PtTiS4 in P3m1 / r2SCAN+rVV10 / ρ_calc 5.21 g/cm3 / formation energy with respect to competing phases 13 meV/atom / cohesion energy 4.84 eV per atom
Cd2In2Te5 in #5 / DD-r2SCANH with spin-orbit coupling / calculated Eg 1.5 eV
Sc3Nb3F20 in #1 / DFT-r2SCAN / ρ_calc 3.55 g/cm3 / cohesion energy 5.53 eV per atom
C14 HfAl2(11-22) surface in #194 / DFT-r2SCAN / WF 4.1 eV
BaPt5 in #191 / DFT-r2SCAN / formation energy from the elements -0.6 eV per atom
Os3As2S4 in P21/c / DFT-r2SCAN / average volume per atom 16 Å^3/atom
Mg9MnO10 in #65 / r2SCAN+U / ρ_calc 3.79 g/cm3 / formation energy with respect to competing phases 13 meV/atom
NaHf2Nb2Ge2O in #129 / DFT-PBEsol / formation energy from the elements -1.0 eV per atom
NaLi2Sr2GaAs2Te2 in #14 / r2SCAN+rVV10 / ρ_calc 4.29 g/cm3 / formation energy with respect to competing phases 58 meV/atom / cohesion energy 3.42 eV per atom
SbSiN in #29 / DFT-HSE06 / calculated Eg 0.4 eV
CsTa25Te6Se4 in P-4 / r2SCAN+rVV10 / magnetic moment per atom 0.0 μB/atom
Li60AgNb11O58(O2) in Pm / DFT-r2SCAN / ρ_calc 3.25 g/cm3 / formation energy with respect to competing phases 27 meV/atom / cohesion energy 4.91 eV per atom
Cu4Mg7PtAl4Se16 in #81 / DFT-r2SCAN / calculated Eg 0.2 eV
Cr3Nb9S16 in P21 / DFT-r2SCAN / ρ_calc 5.08 g/cm3 / formation energy with respect to competing phases 19 meV/atom / cohesion energy 5.38 eV per atom
Bi2In13Se21 in #148 / DFT-r2SCAN / average volume per atom 30 Å^3/atom
Rb2HfO2F2 in I4/mmm / DFT-r2SCAN / modulus of rigidity 31 GPa / elastic modulus (E) 81 GPa
TlBi4In7S18 in #6 / HSE06+D3 / average volume per atom 23 Å^3/atom
ZnAl3 in Pm-3m, (111) surface / DFT-r2SCAN / WF 4.0 eV
LiAl7V5S16 in #1 / r2SCAN+rVV10 / magnetic moment per atom 0.1 μB/atom
LiScMg7Zn in #129 / DFT-r2SCAN / formation energy from the elements 0.0 eV per atom
Ce3Ga5O12 in #230 / DFT-r2SCAN / formation energy from the elements -2.7 eV per atom
ScInO3 in #148 / DFT-HSE06 / magnetic moment per atom 0.0 μB/atom
Zr5ZnSn3 in #63 / DFT-r2SCAN / ρ_calc 7.47 g/cm3 / formation energy with respect to competing phases 150 meV/atom / cohesion energy 4.91 eV per atom / DOS at EF 0.75 per eV per atom
BaInI3 in #62 / DFT-r2SCAN / magnetic moment per atom 0.0 μB/atom
ZrSnSe4 in Cmc21 / rev-vdW-DF2 / average volume per atom 26 Å^3/atom
Y3Zr3AuBi2 in #189, face: (0 0 1) / r2SCAN, with faces that a learned potential relaxed and DFT didn't / E_f (5 nm NP, from slabs relaxed by MLIP, not DFT) -0.321 eV per atom
Zr3As(001) surface in #63 / DFT-r2SCAN / E_surf 1.8 J m⁻²
GdBi15Te16Se16 in #1 / r2SCAN+rVV10 / modulus of rigidity 13 GPa / elastic modulus (E) 34 GPa
KGd2H2S2(10-17) surface in #166 / DFT-r2SCAN / E_surf 0.6 J m⁻²
BaLaYSiO3N2 in #69 / DFT-r2SCAN / formation energy from the elements -2.6 eV per atom
Na2BaAl4Si4 in I4/mmm / DFT-r2SCAN / formation energy from the elements -0.2 eV per atom
diboron trisulfide (B2S3) in #8, (11-1) slab / r2SCAN+rVV10 (remark: may be polar) / E_surf 0.4 J m⁻²